DFT results

Q: What does HISS give for a neutral Hf vacancy (site 1 of 2) in Hf6C5O (C2/m) (36-atom cell)?
A: The density of states within about 0.4 eV of the Fermi energy is 0.086 states/eV per atom.

Task: estimate the HLE17 result for a 2D sheet of Ge4SSe3.
Answer: computed largest gap near EF 1.547 eV and computed E_LUMO − E_HOMO 1.547 eV